Simulation summary

tetragonal TaNbTe<sub>8</sub> [No. 89] by DFT (PBEsol) → isotropic shear modulus μ (Hill approximation) 21.77 GPa, Young's modulus (Voigt–Reuss–Hill average) 55.34 GPa, highest Gamma-point phonon wavenumber of the calculated cell 222.5 cm^-1, VRH Poisson's ratio 0.271, v<sub>L</sub> (polycrystal) 3.026 km/s, polycrystalline transverse sound velocity 1.696 km/s